Computed values

Ti4VGa (P21/m) by r²SCAN -> cell volume per atom 16.3 A^3/atom
HfZr2N4 (Pnma, No. 62) by r²SCAN -> cell volume per atom 12.5 A^3/atom
Mn2GeO4 (Pnma) by r²SCAN -> cell volume per atom 12.1 A^3/atom
Bi2PoTeSe (R-3m, No. 166) by r2SCAN+rVV10 -> cell volume per atom 33.5 A^3/atom